Computed values

crystal  space group  case  theory  remark  result
Mn<sub>2</sub>FeGa  Fm-3m, no. 225  (110) slab, film thickness 8.2 Å  SOGGA  -  net magnetization 1.92 μB/atom
Mn2CoIn  F-43m  Zn substituting for Co, 1 in 8  r2SCAN+rVV10  doubtful  substitution energy E<sub>sub</sub> 2.32 eV